Compound, Case, Functional, Remark, Result
clean Ru(0001) surface, "reaction CH3O3S* → CH3O2S* + O* at a full inhibitor layer of methanesulfonic acid (bound by MeSO3H → CH3SO3* + ½ H2; 5.7 per nm²), 1.57 nm² cell", r²SCAN+rVV10, this method missed its lab check on layers' densities and losses; the products may lie far above their lowest places, "heat of reaction at the DFT energy level (ΔE), to adsorbed products 1.64 eV"
dissociation of adsorbed CH₃CH₂OH into adsorbed CH₃CH₂O and H on F-precovered Mo(110) (10.7 F atoms per nm²), 1.12 nm² cell, RPBE//rev-vdW-DF2, not checked against measurements; the layer has a lower arrangement that the search missed, "energy change of the surface reaction, each species adsorbed on its own -0.83 eV"
"methylated amorphous SiO₂ as a model for SiOCH, with 2.8 Si–CH₃ nm⁻² and 1.4 OH nm⁻²", "reaction C-H* + RuO4 → C-(RuO4·H)* at a full inhibitor layer of butyltrihydroxysilane (bound by Si(nBu)(OH)3 → SiC4H11O3* + H*; 2.8 per nm²), 1.45 nm² cell", optB88-vdW//r²SCAN+rVV10, not checked against measurements; one patch of a glass that a learned potential made; the slab may have a lower form, reaction energy from the separated reactants to the adsorbed products -0.74 eV